compound  case  functional  largest ∠F–Hf–N [deg]
gaseous HfF3(NH2)⁻  doublet, anion of: amidotrifluorohafnium  ωB97X-D3(BJ)  135